First-principles data

compound, space group, functional, result
Ga2Rh3V, "P4/mmm, #123", r²SCAN, bulk modulus 216 GPa
Ni8P, "I4/mmm, #139", r²SCAN, energy of formation -0.10 eV/atom
Au5Cu2, "C2/c, #15", r²SCAN, states at the Fermi level per eV per atom of its element (Cu 3d) 0.11; states at the Fermi level per eV per atom of its element (Au 5d) 0.083
SrCoZn, Imma, r²SCAN, field gradient Vzz (Sr) 3.84 ×10²¹ V/m²; field gradient's asymmetry (Sr) 0.74; quadrupole coupling size (Sr) 28.3 MHz; highest NQR line (Sr) 4.50 MHz; field gradient Vzz (Co) 2.94 ×10²¹ V/m²; field gradient's asymmetry (Co) 0.81